First-principles data

SCAN+rVV10 run on tetragonal AlAgMg2Te4 (I-42m), Zn dopant on an Al site, 1 in 5 (remark: doubtful: it includes the strain energy of another functional's geometry) finished: substitution energy E_sub = 1.29 eV
r2SCAN+rVV10 run on GeO2 (C2/m), (001) surface, 15.1 Å film finished: electron affinity χ = 5.41 eV
HSE06 run on HfTiGa4Al6 (I-42m) finished: DOS near EF (about ±0.4 eV) = 0.311 states/eV per atom
PBEsol run on monoclinic VLaOSe2 (C2/m), Co dopant on a vanadium site (12-fold site), 1 in 6 finished: DOS near EF (about ±0.4 eV) = 0.564 states/eV per atom, spin polarisation of the electronic states near the Fermi level = 79.42 %, net magnetic moment of the simulation cell (spin only) = 10.12 μB, highest spin magnetic moment among all atomic sites = 1.832 μB
r2SCAN+D3(BJ)-ATM run on Sc3Te4 (C2/m) finished: DOS near EF (about ±0.2 eV) = 0.498 states/eV per atom
HSEsol run on (010) orthorhombic Ga2Ba3Ge2 surface (Immm), 7.5 Å film finished: work function Φ = 3.22 eV
HISS run on (100) tetragonal SnFr2I4 surface (I4/mmm), 12.3 Å film finished: E_vac − E_VBM = 5.23 eV
PBEsol run on trigonal Ni2CoV3Si3 (P3m1), neutral missing Si atom (site 2 of 3), 36-atom cell, from the pure elements finished: defect formation energy = 3.01 eV
HSE06+D3 run on trigonal Sc2S3 (P-3m1) finished: V/N = 21.8 Å³/atom
LDA run on KTlI2 (R-3m), (11-20) surface, 12.3 Å film finished: surface energy γ = 0.23 J/m²
HSE06 run on tetragonal GaIr2Sr2Si (P4mm) finished: DOS near EF (about ±0.4 eV) = 0.391 states/eV per atom
PBEsol run on Ta5W6Mo (Immm) finished: min. optical phonon freq. at Γ (imag. as negative) = 120.2 cm-1
r2SCAN run on trigonal In2Sc3YN6 (P-3m1), neutral interstitial H, 36-atom cell finished: largest displacement of a host atom = 0.251 angstrom
SevenNet-l3i5 (machine-learned potential) run on cubic Mn2Ti (Fd-3m), Mg dopant on a Mn site, 1 in 16 finished: substitution energy E_sub = 1.78 eV
PBEsol run on Ba2CaS3 (Immm) finished: K0 = 49 GPa
BEEF-vdW run on tetragonal Ag2Zr (I4/mmm), Ta dopant on a Zr site, 1 in 9 (remark: doubtful: it includes the strain energy of another functional's geometry) finished: substitution energy E_sub = 1.76 eV
HSE06 run on alpha-SrSiO3, In dopant on a Si site (site 1 of 2), 1 in 6 (remark: doubtful: the k-mesh, or the interpolation on it, may be too coarse) finished: theoretical E_LUMO − E_HOMO = 0.336 eV
HSE06@PBE run on orthorhombic Sn2SSe (Pmc21), freestanding sheet, 4 layers finished: theoretical minimum direct band gap = 1.460 eV
PBEsol run on tetragonal Zn2CuPd3 (P4/mmm), neutral missing Pd atom (next to 4 Cu, 6 Pd and 4 Zn), 24-atom cell, from the pure elements finished: defect formation energy = 1.58 eV
r2SCAN run on monoclinic SnZn2SiO6 (C2), Pb dopant on a Sn site, 1 in 4 finished: lattice parameter a = 10.13 angstrom, unit-cell parameter b = 9.789 angstrom, unit cell dimension c = 5.575 angstrom, mean dopant-site bond length (CN = 4) = 2.072 angstrom, volume change per atom = 0.747 %
r2SCAN run on monoclinic SnCu2Te2S (Cc) finished: V/N = 25.5 Å³/atom
r2SCAN+SOC run on rhombohedral Al3Ga4Sb7 (R3), Ge dopant on a Ga site (site 2 of 2), 1 in 8 (remark: doubtful: it includes the strain energy of another functional's geometry) finished: substitution energy E_sub = 1.40 eV
HSE12s run on SnTe2 (P-3m1) (remark: doubtful) finished: DOS near EF (about ±0.4 eV) = 0.516 states/eV per atom
HSE06 run on Zr2PdSi2 (Immm), (100) surface, 5.7 Å film finished: work function Φ = 3.82 eV